{"compound": "IrSi₃ on an Al₂O₃ substrate", "method": "r²SCAN with HSE06 band edges", "remark": "a learned potential made the glass; doubtful", "hole barrier height [eV]": 4.24}
{"compound": "tetragonal Cu₂ZnGeS₄(110)/cubic Xe(110) interface", "method": "r²SCAN+rVV10 with HSE06 band edges", "barrier height for holes going from the film to the substrate [eV]": 2.40, "barrier height for electrons going from the substrate to the film [eV]": -2.91}
{"compound": "cubic LaZn(110) deposited on C-type Lu₂Si₂O₇(110)", "method": "r²SCAN+rVV10", "shortest film–substrate distance [Å]": 2.35, "interface dipole [eV]": 0.108}
{"compound": "orthorhombic LaGaO₃(001) deposited on cubic antiperovskite Na₃OCl(110)", "method": "r²SCAN+rVV10", "work of separation W_sep [J/m²]": 0.725, "shortest film–substrate distance [Å]": 2.10, "interface dipole [eV]": 1.50}